DFT results

crystal	space group	theory	wire-grid extinction ratio at 193 nm [dB]	wire-grid transmittance at 193 nm [%]
Ba3Nb6Si4O26	#157	Meep, on r²SCAN with the gap of HSE06	39.0	28
K2Pt3HfS6	#166	Meep, on r²SCAN with the gap of HSE06	32.5	26
Cs4PrDy2BiSeS7	#156	Meep, on r²SCAN with the gap of HSE06	42.5	27
GaHfNbO6	#33	Meep, on r²SCAN with the gap of HSE06	37.4	21
KPt2O3	#166	Meep, on r²SCAN with the gap of HSE06	21.9	29
Ni2MnO3	#164	Meep, on r²SCAN with the gap of HSE06	14.4	39
Ba5O3Se2	#71	Meep, on r²SCAN+rVV10 with the gap of HSE06	38.4	25
Ba2OSe	#129	Meep, on r²SCAN+rVV10 with the gap of HSE06	35.1	28